Simulation summary

vdW-DF2 predicts that GaZr2 in #140 has a magnetic moment per atom of 0.00 μB per atom. DFT (LDA) gives alpha-As2Te3 in #12 a calculated smallest valence-to-conduction band separation at the same k-point of 0.39 eV. In the lab, it shows a band gap of 1.0 eV (298 K).